First-principles data

Q: What does r2SCAN give for BaCd3Sn4P8 (P-4)?
A: The E_g(r2SCAN)/⟨m_e*⟩ is 6.1 eV/mₑ.